Calculated properties

V₂WRe₂ (space group R-3m, No. 166) | hybrid DFT (HSE06) | volume: 14.1 Å³ per atom
Hf3In (space group P63/mmc) | DFT (r2SCAN) | volume: 21.6 Å³ per atom
Mo₃Fe (space group Pm-3n, No. 223) | DFT-PBEsol | bulk modulus B: 260 GPa
Ca₃Fe₂O₅Br₂ (space group I4/mmm, No. 139) | WC | electronic density of states near the Fermi level (within about 0.4 eV): 0.323 states/eV per atom | degree of spin polarisation around EF: -26.12 % | maximum local spin moment: 3.373 μ_B
Mg₄ZrAg₅ (space group P4/mmm, No. 123) | LAK | R at 589 nm: 55.65 % | refractive index at 589 nm: 2.382 | extinction coefficient at 589 nm: 3.169 | refractive index at 193 nm: 0.847 | extinction coefficient at 193 nm: 1.476
Sb₂S₃ (antimony(III) sulfide) (space group R-3c, No. 167), at 1.5 GPa | GLLB-SC | harmonic average of the effective mass of holes over crystal directions: 0.757 m_e
In2GaAlP4 (space group R3m) | DFT (r2SCAN) | a-axis length: 4.014 Å | lattice constant c: 39.52 Å | calculated density: 4.066 g/cm3 | average nearest-neighbor distance: 2.425 Å | smallest first-neighbour distance of aluminum: 2.354 Å | longest Al bond length in the first coordination shell: 2.427 Å
BaCuPS₄ (space group I-4, No. 82) | LAK (remark: doubtful) | harmonic average of the effective mass of holes over crystal directions: 3.174 m_e